{"formula": "LaPtIn", "sg": "P-62m", "case": "(10-10) surface, ending in La over Pt", "xc": "DFT (r2SCAN)", "tensile surface stress averaged over directions [N/m]": 1.1}
{"formula": "TlCu4S3", "sg": "#123", "case": "(101) facet, terminated by half a layer of Tl over Cu", "xc": "DFT (r2SCAN)", "tensile surface stress averaged over directions [N/m]": 0.0}